Simulation summary

compound & symmetry & system & functional & conduction band minimum below the vacuum level [eV] \\
\hline
(10-11)-oriented YCr2O6 surface & P-31m & 12.7 Å slab & HSE12s & 5.10 \\
ZrSeTe & C2/m & nanosheet, 2 ML & r2SCAN+D3(BJ) & 5.06 \\
(11-20)-oriented BaCuBi surface & P-6m2 & 4.6 Å slab & DFT (PBEsol) & 2.54 \\
(001)-oriented PbTe2 surface & Pnnm & 9.5 Å slab & DFT (PBEsol) & 3.97 \\
(010)-oriented Cu2CdGeSSe3 surface & Cm & 16.0 Å slab & r2SCAN+D3(BJ) & 4.59 \\
Cd2HgSe2Te & P3m1 & (11-20) surface, 4.4 Å film & r2SCAN+D3(BJ) & 3.63 \\
Fr2TlRhF6 & Fm-3m & (110) surface, 6.5 Å film & r2SCAN+SOC & 2.63 \\
(100)-oriented Ba2TeH2 surface & I4/mmm & 13.0 Å slab & HISS+SOC & 1.74 \\